Relaxed structures from a DFT study of the O vacancy at the threading screw (c-type) dislocation in ZnO (P63mc)

They can include metastable forms and reference structures, such as a clean host or a free molecule. Learned potentials proposed many of the starting structures, and made any amorphous part.

The defect in the dipole's cell (O335Zn336), relaxed in r2SCAN:
671
Lattice="17.7143 -19.567 2.6031 20.9673 19.567 -2.603 0 0 10.4225" pbc="T T T"
O 27.651 12.124 -1.481
O 18.06 12.093 -1.407
O 16.487 14.858 -1.427
O 21.238 12.127 -1.268
O 24.449 12.131 -1.293
O 19.624 14.961 -1.17
Zn 14.755 10.233 -1.07
O 22.839 14.955 -1.109
Zn 16.397 7.473 -0.857
Zn 27.704 10.243 -0.898
Zn 16.394 12.968 -0.871
O 21.218 17.773 -0.857
Zn 26.099 7.435 -0.751
Zn 18.012 10.223 -0.797
Zn 19.619 7.43 -0.664
Zn 21.233 10.246 -0.675
Zn 24.471 10.248 -0.707
Zn 26.091 13.048 -0.701
Zn 19.613 13.055 -0.656
Zn 18 4.646 -0.576
Zn 22.86 7.444 -0.627
Zn 22.848 13.049 -0.598
Zn 17.983 15.857 -0.566
Zn 21.249 4.647 -0.464
Zn 24.507 4.643 -0.499
Zn 21.224 15.847 -0.418
Zn 19.647 1.874 -0.225
Zn 22.908 1.867 -0.204
O 5.11 4.657 -0.117
O 31.957 1.778 -0.047
Zn 1.837 0.917 0.079
Zn 5.09 0.902 0.087
Zn 37.234 0.926 0.114
O 8.292 4.774 0.082
Zn 14.612 -0.887 0.191
Zn 24.501 -0.88 0.165
Zn 8.296 0.854 0.187
Zn 33.811 0.944 0.2
O 9.759 2.125 0.17
O 33.933 4.589 0.221
Zn 27.772 -0.789 0.32
O 9.985 7.454 0.416
Zn 16.352 -3.663 0.525
Zn 6.711 3.67 0.495
O 11.457 -4.641 0.622
Zn 26.064 -3.641 0.581
O 11.642 4.639 0.602
O 11.592 10.253 0.564
O 30.975 -4.628 0.711
O 30.759 4.638 0.74
Zn 11.534 1.541 0.751
O 13.211 7.455 0.783
Zn 27.634 -6.511 0.943
Zn 13.136 -3.586 0.864
Zn 32.391 3.524 0.931
Zn 9.818 3.921 0.922
Zn 8.27 6.577 0.852
O 29.239 7.452 0.947
O 14.81 10.257 0.911
Zn 29.221 -3.759 1.004
O 8.278 -4.61 1.093
Zn 30.993 -1.517 1.059
O 13.444 1.988 1.083
O 14.835 4.687 1.138
O 16.428 7.456 1.122
O 27.633 10.25 1.08
O 16.42 13.064 1.104
Zn 11.567 -6.494 1.249
O 32.814 -1.993 1.17
O 9.952 -1.71 1.198
O 27.624 4.626 1.235
Zn 11.532 6.518 1.215
O 26.027 7.447 1.225
O 18.029 10.257 1.18
Zn 30.861 -6.526 1.328
O 19.62 7.426 1.314
O 21.225 10.267 1.305
O 24.43 10.276 1.272
O 19.623 13.1 1.324
O 26.038 13.097 1.281
Zn 9.953 -9.322 1.395
O 5.096 -4.611 1.403
O 17.999 4.601 1.404
Zn 30.912 6.49 1.377
O 22.83 7.442 1.353
Zn 13.135 9.325 1.38
O 22.827 13.092 1.381
O 18.009 15.925 1.416
Zn 9.973 -3.688 1.51
O 29.268 1.748 1.532
O 21.223 4.61 1.516
O 24.446 4.616 1.484
Zn 14.743 12.118 1.536
Zn 8.35 -6.508 1.621
O 6.703 -1.805 1.577
Zn 29.304 9.32 1.558
O 21.22 15.902 1.561
Zn 32.527 -3.892 1.718
O 3.487 -1.802 1.731
O 35.717 -1.762 1.662
O 16.361 1.764 1.667
O 26.064 1.803 1.696
Zn 13.145 3.821 1.654
Zn 29.302 3.753 1.74
Zn 27.689 6.529 1.749
Zn 14.753 6.577 1.653
Zn 16.371 9.334 1.7
O 19.603 1.799 1.757
O 22.847 1.804 1.779
Zn 26.064 9.319 1.82
Zn 17.998 12.111 1.827
Zn 27.666 12.089 1.758
Zn 16.383 14.896 1.811
Zn 17.977 6.51 1.905
Zn 19.609 9.308 1.892
Zn 22.839 9.325 1.937
Zn 24.453 12.128 1.939
Zn 6.755 -3.736 2.003
Zn 16.338 3.717 1.996
Zn 21.222 6.517 2.021
Zn 24.458 6.525 1.98
Zn 21.216 12.123 1.964
O 17.938 -0.996 2.091
O 21.22 -0.983 2.09
O 24.503 -0.983 2.147
O 1.846 0.993 2.063
O 5.115 0.992 2.076
O 37.241 1.011 2.097
Zn 26.091 3.743 2.114
Zn 19.59 14.927 2.064
Zn 22.831 14.917 2.123
Zn 3.502 -3.727 2.166
O 14.573 -1.05 2.226
O 8.342 1.018 2.188
O 33.848 1.106 2.214
Zn 19.591 3.728 2.187
Zn 22.841 3.731 2.216
O 27.804 -1.034 2.3
Zn 8.258 -0.921 2.272
Zn 34.1 -0.866 2.313
Zn 11.062 -0.644 2.257
Zn 14.637 0.957 2.288
O 19.56 -14.912 2.428
O 19.581 -3.755 2.372
O 22.84 -3.75 2.397
Zn 5.114 -0.949 2.433
Zn 21.206 17.699 2.378
O 16.272 -14.926 2.518
O 16.327 -3.756 2.503
Zn 1.877 -0.937 2.475
Zn 37.326 -0.927 2.474
Zn 30.426 0.607 2.462
Zn 17.969 0.944 2.46
Zn 21.219 0.949 2.503
Zn 27.601 0.937 2.45
Zn 24.458 0.962 2.517
O 6.738 3.76 2.486
O 17.938 -12.138 2.624
O 21.195 -12.118 2.595
O 19.575 -9.328 2.636
O 17.96 -6.535 2.611
O 21.203 -6.527 2.558
O 26.091 -3.749 2.561
O 24.417 -12.075 2.717
O 22.814 -9.304 2.671
O 24.457 -6.526 2.663
O 11.537 1.122 2.694
O 14.676 -12.147 2.816
O 16.333 -9.353 2.755
O 14.724 -6.574 2.818
Zn 19.58 -1.831 2.804
Zn 22.842 -1.826 2.83
Zn 3.479 1.835 2.793
O 8.338 6.565 2.829
O 26.071 -9.326 2.859
O 27.689 -6.544 2.921
O 13.083 -3.797 2.851
Zn 16.303 -1.809 2.856
Zn 6.704 1.829 2.907
Zn 35.62 1.839 2.87
O 9.941 3.85 2.874
O 32.394 3.789 2.919
Zn 17.939 -15.873 2.996
Zn 21.186 -15.88 2.982
O 13.095 -9.323 3.023
O 29.298 -3.774 2.98
Zn 26.09 -1.819 2.963
O 30.957 -1.164 2.968
O 9.977 9.309 3.015
O 11.456 -12.123 3.141
Zn 17.976 -4.628 3.123
Zn 21.203 -4.623 3.069
Zn 5.085 4.635 3.104
Zn 14.686 -15.898 3.162
Zn 19.578 -13.082 3.174
Zn 22.799 -13.079 3.223
Zn 19.592 -7.446 3.228
O 11.492 -6.505 3.229
Zn 24.427 -4.622 3.168
Zn 9.81 1.919 3.214
O 11.594 6.489 3.198
Zn 16.343 -13.096 3.279
Zn 17.981 -10.282 3.297
Zn 21.195 -10.261 3.261
Zn 16.387 -7.474 3.349
Zn 22.806 -7.426 3.259
O 30.923 -6.507 3.307
Zn 14.778 -4.676 3.32
Zn 24.397 -10.228 3.382
O 9.883 -9.309 3.373
Zn 26.015 -7.451 3.441
Zn 27.596 -4.663 3.449
Zn 13.199 -1.934 3.412
Zn 8.243 4.679 3.388
Zn 34.096 4.662 3.396
O 30.847 6.518 3.358
O 13.199 9.28 3.361
Zn 13.11 -13.124 3.532
Zn 14.752 -10.286 3.484
O 9.768 -3.831 3.48
Zn 29.199 -1.888 3.464
Zn 32.523 1.949 3.514
O 29.246 9.322 3.539
O 14.815 12.085 3.516
Zn 27.634 -10.246 3.639
Zn 13.165 -7.455 3.65
O 8.251 -6.542 3.601
O 13.139 3.582 3.623
O 14.788 6.451 3.628
Zn 9.917 7.437 3.634
O 32.537 -3.686 3.668
O 29.136 3.859 3.691
O 27.608 6.564 3.729
O 16.414 9.274 3.678
O 27.629 12.118 3.737
Zn 11.55 -10.271 3.805
Zn 29.241 -7.444 3.757
Zn 11.546 -4.619 3.82
O 26.022 9.334 3.799
Zn 11.53 10.234 3.798
O 18.042 12.091 3.804
O 16.453 14.889 3.789
Zn 30.827 -4.653 3.927
Zn 11.47 4.632 3.855
O 18.007 6.457 3.884
O 19.632 9.28 3.87
O 22.831 9.31 3.917
O 21.228 12.13 3.945
O 24.436 12.152 3.918
Zn 9.951 -7.452 4.019
O 6.678 -3.642 3.993
O 11.35 -1.374 3.971
O 16.377 3.642 3.975
Zn 30.921 4.648 3.972
O 21.225 6.477 3.999
O 24.427 6.488 3.962
Zn 13.119 7.425 4.032
O 19.611 14.956 4.048
O 3.465 -3.666 4.146
O 26.035 3.67 4.103
Zn 14.749 10.216 4.143
O 22.833 14.966 4.104
O 30.706 1.33 4.157
O 19.601 3.673 4.165
O 22.823 3.676 4.196
Zn 29.308 7.459 4.163
Zn 9.559 -2.135 4.349
Zn 32.402 -1.824 4.319
O 8.178 -0.788 4.253
O 34.082 -0.787 4.304
O 14.618 0.841 4.288
Zn 12.775 1.722 4.341
Zn 14.689 4.601 4.33
Zn 27.687 10.241 4.323
Zn 16.375 12.992 4.312
Zn 8.273 -4.756 4.374
O 5.057 -0.869 4.413
O 27.555 0.834 4.418
O 17.947 0.89 4.438
Zn 16.352 7.418 4.35
Zn 17.987 10.216 4.407
O 21.197 17.774 4.36
O 1.852 -0.878 4.455
O 37.307 -0.872 4.451
O 21.203 0.895 4.482
O 24.425 0.891 4.496
Zn 27.615 4.786 4.518
Zn 19.59 7.429 4.543
Zn 26.043 7.493 4.471
Zn 21.214 10.249 4.537
Zn 24.445 10.274 4.508
Zn 26.08 13.065 4.513
Zn 5.101 -4.647 4.63
Zn 28.963 2.166 4.574
Zn 17.944 4.632 4.638
Zn 22.828 7.457 4.586
Zn 19.598 13.048 4.556
Zn 22.834 13.06 4.616
Zn 21.204 4.654 4.746
Zn 24.439 4.668 4.71
Zn 17.966 15.841 4.655
O 16.356 -1.874 4.845
O 19.603 -1.874 4.787
O 22.86 -1.875 4.812
O 3.519 1.886 4.775
Zn 16.249 1.852 4.797
O 35.721 1.911 4.85
Zn 21.213 15.849 4.795
Zn 6.673 -1.865 4.897
Zn 35.655 -1.86 4.869
O 6.813 1.87 4.892
O 17.938 -15.797 4.976
O 21.198 -15.808 4.963
Zn 3.467 -1.872 4.971
O 26.142 -1.869 4.95
Zn 19.563 1.874 4.979
Zn 22.809 1.885 5.024
Zn 26.013 1.912 5.018
O 14.678 -15.787 5.138
O 17.969 -4.649 5.103
O 21.223 -4.647 5.05
O 10.141 1.886 5.145
O 5.148 4.653 5.088
O 19.586 -13.03 5.153
O 22.825 -13.025 5.205
O 21.212 -10.233 5.241
O 19.596 -7.442 5.207
O 22.841 -7.43 5.239
O 24.484 -4.645 5.152
O 16.333 -13.029 5.258
O 17.979 -10.255 5.275
O 16.379 -7.486 5.327
O 14.792 -4.767 5.3
Zn 17.985 -0.888 5.312
Zn 21.223 -0.897 5.317
Zn 1.889 0.913 5.294
Zn 5.144 0.901 5.305
Zn 37.342 0.912 5.32
Zn 17.934 -17.722 5.401
O 24.445 -10.223 5.36
O 26.078 -7.456 5.42
O 27.706 -4.675 5.429
O 13.325 -2.119 5.388
Zn 24.464 -0.887 5.362
Zn 14.784 -0.843 5.405
Zn 8.487 0.893 5.392
O 8.404 4.655 5.358
O 34.119 4.778 5.376
O 13.093 -13.006 5.507
O 14.724 -10.236 5.463
O 29.408 -1.872 5.454
Zn 27.685 -0.806 5.543
Zn 34.193 0.88 5.471
O 32.724 2.147 5.456
O 13.1 -7.449 5.633
Zn 19.599 -3.675 5.605
Zn 22.83 -3.677 5.631
O 10.002 7.447 5.615
Zn 19.575 -14.936 5.659
O 29.315 -7.473 5.738
Zn 16.368 -3.661 5.715
Zn 6.737 3.668 5.726
Zn 16.342 -14.938 5.757
Zn 21.193 -12.116 5.827
O 11.493 -10.246 5.786
Zn 17.991 -6.482 5.836
Zn 21.206 -6.478 5.793
O 11.445 -4.634 5.819
Zn 26.05 -3.658 5.806
O 11.634 4.639 5.829
O 11.596 10.25 5.778
Zn 17.98 -12.136 5.858
Zn 19.593 -9.3 5.868
Zn 22.803 -9.285 5.909
Zn 24.432 -6.478 5.896
O 30.936 -4.694 5.907
Zn 14.764 -12.12 6.035
Zn 24.389 -12.097 5.964
Zn 16.393 -9.337 5.987
O 9.877 -7.45 6.003
Zn 11.553 -1.537 5.967
O 30.836 4.686 5.961
Zn 8.327 6.496 6.049
O 13.201 7.436 6.009
Zn 26.028 -9.313 6.093
Zn 14.813 -6.573 6.069
Zn 13.267 -3.915 6.14
Zn 31.033 1.412 6.109
Zn 9.954 3.587 6.069
O 29.237 7.486 6.147
O 14.806 10.242 6.122
Zn 27.64 -6.521 6.151
Zn 29.241 -3.742 6.178
Zn 13.165 -9.319 6.251
O 9.645 -1.982 6.294
Zn 32.627 3.909 6.265
O 14.813 4.606 6.303
O 16.412 7.428 6.327
O 27.645 10.296 6.302
O 16.436 13.008 6.293
Zn 11.562 -12.118 6.381
Zn 11.554 -6.514 6.432
O 8.254 -4.682 6.35
O 32.501 -1.889 6.361
O 13.136 1.711 6.414
O 26.03 7.476 6.45
O 18.03 10.23 6.385
O 29.175 1.99 6.513
O 27.644 4.693 6.491
Zn 11.519 6.491 6.454
O 19.624 7.421 6.523
O 21.228 10.271 6.517
O 24.433 10.291 6.487
O 19.621 13.1 6.537
O 26.051 13.116 6.493
Zn 9.954 -9.32 6.604
Zn 30.85 -6.553 6.557
O 5.09 -4.594 6.61
Zn 30.754 -1.131 6.628
O 18.001 4.607 6.622
Zn 30.919 6.559 6.57
O 22.835 7.446 6.566
Zn 13.135 9.307 6.593
O 22.833 13.101 6.594
O 17.997 15.94 6.65
Zn 13.117 3.687 6.721
O 21.234 4.611 6.728
O 24.46 4.619 6.69
Zn 14.743 12.1 6.742
Zn 32.466 -3.808 6.777
O 16.39 1.808 6.795
Zn 14.741 6.502 6.826
Zn 29.311 9.351 6.772
O 21.227 15.909 6.774
Zn 8.336 -6.572 6.87
Zn 9.941 -3.816 6.868
O 6.727 -1.756 6.871
O 35.652 -1.794 6.859
Zn 16.366 9.308 6.901
O 3.483 -1.791 6.953
O 19.614 1.808 6.962
O 22.868 1.81 7.004
O 26.14 1.799 6.987
Zn 29.349 3.857 7.006
Zn 27.697 6.593 7.001
Zn 26.075 9.356 7.04
Zn 18.016 12.075 7.038
Zn 16.436 14.794 7.021
Zn 17.977 6.516 7.115
Zn 19.616 9.301 7.103
Zn 22.845 9.33 7.15
Zn 6.75 -3.71 7.205
Zn 16.339 3.739 7.219
Zn 21.228 6.518 7.233
Zn 24.465 6.53 7.194
Zn 21.223 12.128 7.175
Zn 24.466 12.146 7.151
O 17.965 -0.982 7.301
O 21.225 -0.974 7.301
O 24.476 -0.968 7.346
O 1.872 0.996 7.278
O 5.151 1.007 7.29
O 37.286 1.003 7.307
Zn 26.113 3.753 7.328
Zn 19.599 14.93 7.273
Zn 22.845 14.928 7.333
O 17.979 -17.671 7.381
Zn 3.498 -3.718 7.385
O 14.739 -1.012 7.407
O 34.076 0.97 7.448
O 8.518 1.06 7.427
Zn 19.599 3.734 7.394
Zn 22.856 3.738 7.437
Zn 33.966 -0.966 7.463
Zn 8.448 -0.947 7.494
O 27.735 -0.919 7.527
Zn 12.031 0.643 7.474
Zn 14.835 0.926 7.491
O 19.595 -14.907 7.639
O 19.598 -3.747 7.587
O 22.851 -3.744 7.613
Zn 21.232 17.713 7.582
O 16.336 -14.901 7.737
O 16.345 -3.751 7.706
Zn 1.86 -0.935 7.687
Zn 5.116 -0.934 7.659
Zn 37.271 -0.937 7.651
Zn 17.982 0.959 7.658
Zn 21.233 0.957 7.714
Zn 24.506 0.975 7.73
Zn 27.892 1.091 7.696
O 6.756 3.764 7.705
O 17.97 -12.124 7.837
O 21.221 -12.12 7.808
O 19.594 -9.326 7.849
O 17.976 -6.532 7.819
O 21.218 -6.529 7.772
O 26.107 -3.714 7.79
O 31.064 0.34 7.771
O 24.463 -12.115 7.941
O 22.837 -9.315 7.887
O 24.469 -6.519 7.877
O 11.546 -1.119 7.915
O 14.742 -12.074 8.016
O 16.361 -9.327 7.966
O 14.748 -6.558 8.046
Zn 19.597 -1.823 8.025
Zn 3.507 1.842 8.001
O 8.356 6.578 8.024
O 26.082 -9.325 8.073
O 27.701 -6.528 8.132
O 13.143 -3.844 8.093
Zn 16.377 -1.821 8.129
Zn 22.837 -1.819 8.05
Zn 6.786 1.816 8.057
O 10.005 3.802 8.057
Zn 17.979 -15.874 8.214
Zn 21.217 -15.878 8.193
O 13.109 -9.299 8.232
O 29.345 -3.713 8.17
Zn 26.049 -1.775 8.175
Zn 35.685 1.805 8.158
O 32.429 3.642 8.203
Zn 17.995 -4.627 8.325
Zn 21.216 -4.625 8.282
Zn 5.104 4.632 8.325
Zn 14.746 -15.885 8.363
Zn 19.6 -13.079 8.389
Zn 22.821 -13.086 8.441
O 11.491 -12.08 8.365
Zn 19.605 -7.445 8.44
O 11.491 -6.483 8.416
Zn 24.442 -4.615 8.379
Zn 13.274 -1.914 8.437
Zn 32.443 1.647 8.415
O 11.594 6.506 8.435
Zn 16.371 -13.075 8.488
Zn 17.998 -10.273 8.513
Zn 21.211 -10.263 8.474
Zn 22.822 -7.433 8.47
O 30.921 -6.5 8.54
Zn 8.307 4.677 8.525
Zn 24.421 -10.256 8.591
O 9.887 -9.274 8.586
Zn 16.412 -7.46 8.578
Zn 14.84 -4.674 8.606
Zn 27.628 -4.644 8.637
Zn 29.037 -1.855 8.581
Zn 9.891 1.938 8.618
O 30.849 6.464 8.554
O 13.202 9.307 8.572
Zn 14.779 -10.233 8.706
Zn 26.028 -7.447 8.651
O 13.325 3.835 8.691
Zn 34.114 4.58 8.667
O 14.824 12.105 8.723
Zn 13.19 -12.996 8.775
O 8.3 -6.446 8.845
O 32.579 -3.776 8.785
O 9.945 -3.578 8.838
O 14.84 6.543 8.807
O 29.255 9.292 8.75
Zn 27.639 -10.261 8.851
Zn 13.168 -7.43 8.852
Zn 9.917 7.448 8.855
O 16.431 9.313 8.882
Zn 11.558 -10.224 9.021
Zn 29.241 -7.45 8.972
O 29.312 3.542 8.985
Zn 11.544 4.618 9.027
O 27.67 6.453 8.974
O 26.051 9.295 9.016
Zn 11.531 10.253 9.007
Zn 11.614 -4.628 9.072
Zn 30.834 -4.639 9.142
O 18.028 6.47 9.097
O 19.647 9.28 9.082
O 22.846 9.299 9.128
O 6.711 -3.634 9.183
O 11.742 1.386 9.182
O 16.42 3.646 9.209
Zn 30.977 4.607 9.18
O 21.248 6.472 9.211
O 24.455 6.468 9.171
Zn 13.138 7.446 9.223
Zn 9.968 -7.422 9.253
O 26.092 3.65 9.303
O 3.487 -3.662 9.363
O 19.642 3.67 9.374
O 22.869 3.67 9.414
Zn 29.334 7.432 9.395
Zn 8.395 -4.597 9.544
O 8.464 -0.829 9.494
O 34.152 -0.762 9.501
O 14.921 0.794 9.472
Zn 6.737 -7.415 9.569
Zn 10.299 -1.718 9.55
O 5.139 -0.877 9.636
O 37.348 -0.843 9.636
O 18.051 0.878 9.638
Zn 13.538 2.139 9.563
Zn 14.822 4.757 9.585
Zn 32.96 -2.192 9.684
O 1.886 -0.877 9.667
O 21.278 0.891 9.694
O 24.553 0.891 9.709
O 27.944 0.902 9.68
Zn 27.776 4.607 9.682
Zn 5.141 -4.624 9.843
O 19.595 -1.871 10.007
O 22.887 -1.863 10.034
Zn 6.834 -1.843 10.002
Zn 29.731 1.845 9.988
O 3.47 1.885 9.983
O 6.724 1.884 10.046
O 16.289 -1.862 10.115
Zn 35.741 -1.817 10.102
Zn 16.428 1.869 10.116
Zn 26.231 1.862 10.126
O 35.517 1.861 10.149
O 17.953 -15.803 10.195
O 21.212 -15.8 10.174
Zn 3.519 -1.859 10.171
O 26.203 -1.834 10.162
O 17.946 -4.644 10.309
O 21.22 -4.641 10.262
O 14.691 -15.828 10.354
O 19.583 -13.023 10.367
O 22.828 -13.026 10.419
O 19.583 -7.434 10.42
O 22.839 -7.422 10.449
O 24.494 -4.632 10.361
O 12.961 -1.881 10.368
O 16.328 -13.033 10.47
O 17.961 -10.241 10.492
O 21.207 -10.228 10.453
O 29.454 -1.91 10.481
Zn 17.958 -0.893 10.53
Zn 21.229 -0.901 10.53
Zn 17.96 -17.729 10.623
O 24.445 -10.22 10.567
O 16.337 -7.451 10.555
O 26.078 -7.448 10.629
O 14.687 -4.653 10.577
O 27.719 -4.668 10.618
O 14.711 -10.251 10.686
O 13.092 -13.078 10.754
O 27.694 -10.246 10.832
O 13.084 -7.45 10.832
Zn 19.588 -3.679 10.815
Zn 22.833 -3.674 10.84
Zn 19.587 -14.931 10.869
Zn 16.346 -14.943 10.954
Zn 21.196 -12.113 11.038
O 11.49 -10.263 10.999
O 29.319 -7.449 10.953
Zn 21.201 -6.475 11.002
Zn 17.973 -12.127 11.067
Zn 19.587 -9.297 11.08
Zn 22.803 -9.282 11.115
Zn 17.977 -6.477 11.055
Zn 24.432 -6.469 11.105
Zn 24.402 -12.1 11.161
Zn 16.37 -9.315 11.201
O 9.889 -7.446 11.229
Zn 14.756 -12.137 11.261
Zn 26.026 -9.307 11.301
Zn 14.757 -6.496 11.266
Zn 13.157 -9.312 11.467
Zn 11.556 -12.138 11.586
O 17.903 -17.68 12.607
